First-principles data

[r2SCAN meta-GGA] Al₄BaIr [Pmma]: avg. Bader charge (Ba) = 1.15 e, avg. Bader charge (Ir) = -5.11 e, avg. Bader charge (Al) = 0.99 e
[r2SCAN meta-GGA] Mg₄MnN₈Ta₃ [R3̄m]: reflectivity at 450 nm = 22 %, reflectivity at 550 nm = 23 %, reflectivity at 633 nm = 19 %, reflectivity at 650 nm = 17 %
[r2SCAN meta-GGA] Na2Mg2WO6 [C2/m]: electron DOS mass m_de = 3.4 m_0, CB effective density of states at 300 K = 1.6e+20 cm^-3, energy distance from the lowest conduction band to the next = 0.31 eV, effective hole mass = 4.8 m_0, hole density-of-states effective mass = 4.9 m_0, effective density of states in the valence band at 300 K = 2.7e+20 cm^-3
[r2SCAN meta-GGA] B₂Ni₈YZr [P6/mmm]: hyperbolic bandwidth = 0.00 eV, mean interband ε″ (800–2500 nm) = 51
[r2SCAN meta-GGA] Ba7Ga(BO3)6 [R-3]: heat of formation = -2.9 eV per atom
[r2SCAN meta-GGA] Ba₂MnPt₄Sb₃ [P4̄m2]: magnetic moment per atom = 0.0 μB per atom
[r2SCAN meta-GGA] F₆KSnTl [P3̄1c]: calculated minimum direct band gap = 4.96 eV, calculated E_g (with SOC) = 4.69 eV
[r2SCAN meta-GGA] Au₂CuZn₃ [Cmmm]: N(E_F) including spin-orbit coupling = 0.24 per eV per atom
[r2SCAN meta-GGA] NaSrLaF6 [P3]: avg. Bader charge (Na) = 0.91 e, avg. Bader charge (Sr) = 1.72 e, avg. Bader charge (La) = 2.36 e, avg. Bader charge (F) = -0.83 e
[r2SCAN meta-GGA] ErPd2Si [Pnma]: avg. Bader charge (Er) = 1.69 e, avg. Bader charge (Pd) = -0.88 e, avg. Bader charge (Si) = 0.07 e
[r2SCAN meta-GGA] In₄Mg₅Zn₂ [Pbam]: distance between the nearest zinc and indium atoms = 2.78 Å, distance between the nearest magnesium and zinc atoms = 2.79 Å, distance between the nearest magnesium and indium atoms = 3.09 Å
[r2SCAN meta-GGA] AlGeTi [Cmcm]: imaginary part of the interband dielectric function at 3 eV = 18, imaginary part of the interband dielectric function at 5 eV = 18
[r2SCAN+rVV10] AsCa [P6₃/mmc]: reflection dip wavelength λ_dip = 570 nm, reflectance at the dip = 31 %
[r2SCAN meta-GGA] Ga₂LaRhRu [I4̄m2]: worst-axis ρ_0λ = 35.9 ×10⁻¹⁶ Ω m²
[r2SCAN meta-GGA] Sc2TaB6 [P6/mmm]: cell volume per atom = 10 Å3/atom
[r2SCAN meta-GGA] AgCa₂NNi [P4/mmm]: reflectivity at 450 nm = 45 %, reflectivity at 550 nm = 48 %, reflectivity at 633 nm = 52 %, reflectivity at 650 nm = 52 %